surface reaction TiBr₃* → TiBr₂* + Br* on the Al-terminated γ-TiAl(110) surface by r²SCAN+rVV10//rev-vdW-DF2 (remark: the same calculation in rev-vdW-DF2 missed its lab check; the energy of spin polarization is rev-vdW-DF2's; the slab's lower magnetic state isn't used) → barrier height from the adsorbed reactant to the transition state 0.40 eV
gas-phase dissociative ionization e⁻ + Hf(NMe2)2(OMe) → Hf(NMe2)2 + OCH3⁺ (rearranged) + 2 e⁻ by ωB97M-V//ωB97X-D3(BJ) (remark: not checked against measurements) → thermochemical threshold at 0 K 12.00 eV
InGaZnO₄ (amorphous, low density, 5.53 g/cm³), O atom (neighbours In at 2.09 Å (which has 6 O), In at 2.09 Å (6 O), In at 2.16 Å (6 O)), defect-free, quenched sample 3, 1 eV broadening, energy scale calibrated to ZnO's measured peak by r²SCAN with half a core hole (remark: such values missed their lab check; a learned potential made the glass) → rising-edge energy at 0.25 Mb in the O K-edge absorption spectrum 531.26 eV, absorption-weighted mean photon energy ⟨E⟩ at the O K edge from 528 to 548 eV 538.32 eV, 1st peak energy in O K-XANES (of 3 peaks) 533.4 eV, photon energy of O K-edge absorption peak 2 of 3 538.9 eV, energy of the 3rd of 3 peaks in the O K-edge XAS spectrum 546.7 eV
gas-phase dissociative electron attachment e⁻ + InMe(OSiMe3) → In(OSiMe3)⁻ + CH3 by r²SCAN-D4//ωB97X-D3(BJ) (remark: not checked against measurements) → thermochemical threshold at 0 K 0.15 eV
non-crystalline SiO₂, reaction Si-O + H2O → Si-OH + H-O of one molecule with one Si-O bond, at one 1.63 Å bond picked for a low transition state, with the attacked Si bonded to 4 O, and the leaving O to 2 Si at an angle of 117° to the bond by PBE0-D3(BJ) on r²SCAN+rVV10 geometries (remark: not checked against measurements; a learned potential made the glass) → ΔE(free molecule + empty glass → pre-reaction complex) -0.33 eV
aqueous conversion of [Ca(C3H2O4)(H2O)7] (square antiprismatic, singlet, ligand bound by 1 carboxyl O) to [Ca(C3H2O4)(H2O)5] (capped trigonal prismatic, singlet, ligand bound by 2 carboxyl O), balanced by liquid water; ligand, in any protonation state: malonate by ωB97M-V/SMD//B3LYP-D4 with 12 explicit outer waters and a learned potential's vibrations (remark: not checked against measurements; unsure by about 10 kJ/mol) → standard Gibbs energy change (ΔG°, 25 °C) 5.0 kJ/mol
the gas-phase silylation TiCl4 + SiH2Cl2 → Ti(SiHCl2)Cl3 + HCl by r²SCAN-D4//ωB97X-D3(BJ) (remark: not checked against measurements) → enthalpy of reaction at 298 K 171.1 kJ/mol
NH adsorbed on hydroxylated m-ZrO₂(-111), 4.5 bridging OH nm⁻², coverage 0.75 per nm², intact by r²SCAN+rVV10 in VASP (remark: not checked against measurements) → adsorption energy, defined as E(adsorbate/surface) − E(surface) − E(free adsorbate) -2.10 eV
amorphous In-Ga-Zn oxide (In:Ga:Zn = 5:1:6), Zn atom (neighbours O at 1.95, 1.99, 2.02 and 2.04 Å; nearest metal Ga at 3.11 Å), defect-free, quenched sample 4 by r²SCAN ΔSCF (remark: not checked against measurements; a learned potential made the glass) → Zn 2p core-level binding energy shift relative to the Zn average in the defect-free film -0.28 eV
first transition state in the aqueous cleavage of the Ge-O bond of Ge(OH)3-OSi(OH)3 (a cluster model of SiGe's oxide) by H2O2 (keeping its O-O bond), 3 further explicit waters, etchant at 1 mol/L, associative path; at this point: Ge-O forms and H transfer by B3LYP-D4/C-PCM → length of the Ge–O bond to the leaving group 1.796 angstrom, imaginary-mode frequency νi (magnitude) 454 cm-1, forming Ge–O bond distance 2.094 angstrom, entering group–reaction centre–leaving group angle 91 degrees
4-atom rhodium nucleus on the surface of monolayer WS₂, lowest heaped or upright form by r²SCAN+rVV10 → shortest Rh-Rh distance in the cluster 2.55 angstrom, shortest distance to a surface S atom 2.19 angstrom, net Bader charge of the cluster 0.44 e, net spin magnetization of the cluster by Hirshfeld partitioning 3.5 Bohr magnetons, cluster adhesion energy referenced to the unrelaxed gas-phase cluster in its supported shape (positive means bound) 5.30 eV
adsorbed RhCl₂ on Al/Rh-terminated RhAl(110) by r²SCAN+rVV10//rev-vdW-DF2 (remark: the same calculation in rev-vdW-DF2 missed its lab check) → ΔEf (vs. Rh(s), HCl(g), H₂(g)) -1.85 eV